Simulation summary

When a surface Ir atom (bonded to 9 Ir, and to N of the adsorbate; 0.1 Å above the adsorbate-free surface's top heavy atom) beside the adsorbed product of the step NMe2* → MeN=CH2* + H* (earlier: NMe2 is adsorbed alone) on uncovered (111) face of iridium (coverage 0.98 per nm²) is calculated with r²SCAN on r²SCAN+rVV10 geometries (remark: the product may have lower forms), the ground-state Bader charge of Ir is 0.13 e and the q_Bader(Ir) with the core hole (hole charge included) is -0.03 e.